Computed values

| crystal | space group | system | theory | remark | result | lab value |
|---|---|---|---|---|---|---|
| Hf3Ru4N7 | C2/m | - | DFT-PBEsol | - | lowest zone-center optical phonon frequency (negative if imaginary) -159.3 1/cm | - |
| Sc2SeO5 | Aem2 | - | rVV10 | - | formation energy from the elements -2.63 eV atom⁻¹ | - |
| cinnabar (HgS) | P3₂21 | - | PBE0@PBE | - | calculated smallest valence-to-conduction band gap at the same k-point 2.882 eV | band gap = 2.1 eV (cinnabar (alpha), direct) |
| KSmSe₂ | R-3m | - | DFT-HSE06 | - | maximum local spin moment 5.222 μB | - |
| Hf2TeSeH2Br2 | Pm | - | MGGAC | doubtful | electron effective mass 0.67 m_e | - |
| Hf₂TiGe₂ | P4/mbm | - | PBEsol+DMFT | - | largest local d moment surviving at long times in the paramagnet 0.360 μB; maximum instantaneous local moment of a d shell 1.653 μB; quasiparticle mass enhancement factor m*/mb 1.187 | - |
| CaZnSiGeN₄ | I-4 | -1% biaxial strain in the (001) plane | DFT-r2SCAN | - | calculated smallest valence-to-conduction band gap at the same k-point 3.051 eV | - |
| WCo₂ | Fd-3m | no spin | DFT-r2SCAN | - | average DOS within approximately ±0.2 eV of the Fermi level 1.528 states/eV per atom | - |